Calculated properties

formula & space group & case & functional & remark & ⁶³Cu principal hyperfine coupling constant (smallest in magnitude) [MHz] & intermediate-magnitude principal value of the ⁶³Cu hyperfine tensor [MHz] & largest-magnitude principal value of the ⁶³Cu hyperfine tensor [MHz] & A_iso^core(⁶³Cu) [MHz] \\
\hline
α-aluminium oxide & R-3c & Ga_Al-Cu_i associate, charge 0, spin 1/2, about C3 symmetry, nucleus: Cu with 1 Ga at 2.10 Å, 6 O at 2.12 to 2.17 Å and 1 Al at 2.28 Å, part of the defect, 2.1 Å from the atom with the most spin & HSE06 hybrid DFT & transition-metal guests' couplings missed their lab check; this charge is never the stable one; much of the isotropic part may be the PAW potential's error; the orbital term is left out, and may be large & 877 & 877 & 1117 & -8.23 \\